First-principles data

## Mn3FeSiO7 (P63)
PBE+U results
theoretical Eg sampled on the k-grid (possibly larger than the full-zone gap, set to 0 when less than 0.1 eV): 0.00 eV

## Nb2FeB2 (Pmc21, orthorhombic)
GGA-PBE results
theoretical Eg sampled on the k-grid (possibly larger than the full-zone gap, set to 0 when less than 0.1 eV): 0.00 eV

## Na2NiV2F14 (C2/m, monoclinic)
r²SCAN results
theoretical Eg sampled on the k-grid (possibly larger than the full-zone gap, set to 0 when less than 0.1 eV): 0.28 eV

## La3Co4Si4 (Immm, orthorhombic)
GGA-PBE results
theoretical Eg sampled on the k-grid (possibly larger than the full-zone gap, set to 0 when less than 0.1 eV): 0.00 eV

## Mg2CrP2O9 (Iba2, orthorhombic)
PBE+U results
theoretical Eg sampled on the k-grid (possibly larger than the full-zone gap, set to 0 when less than 0.1 eV): 0.91 eV

## Ag2FeF5 (I41/amd, tetragonal)
PBE+U results
theoretical Eg sampled on the k-grid (possibly larger than the full-zone gap, set to 0 when less than 0.1 eV): 1.44 eV

## KTl2VF6 (P-1)
PBE+U results
theoretical Eg sampled on the k-grid (possibly larger than the full-zone gap, set to 0 when less than 0.1 eV): 2.48 eV

## Nd4FeIn (F-43m)
GGA-PBE results
remark: 4f levels left out
theoretical Eg sampled on the k-grid (possibly larger than the full-zone gap, set to 0 when less than 0.1 eV): 0.00 eV

## CuMnAsO4 (Pnma, orthorhombic)
r²SCAN results
theoretical Eg sampled on the k-grid (possibly larger than the full-zone gap, set to 0 when less than 0.1 eV): 0.00 eV

## pyrochlore Ho2V2O7
r²SCAN results
remark: 4f levels left out
theoretical Eg sampled on the k-grid (possibly larger than the full-zone gap, set to 0 when less than 0.1 eV): 0.00 eV

## Pb3VO4F3 (R3)
r²SCAN results
theoretical Eg sampled on the k-grid (possibly larger than the full-zone gap, set to 0 when less than 0.1 eV): 3.75 eV

## CsVSe2O8 (P321, trigonal)
r²SCAN results
theoretical Eg sampled on the k-grid (possibly larger than the full-zone gap, set to 0 when less than 0.1 eV): 0.71 eV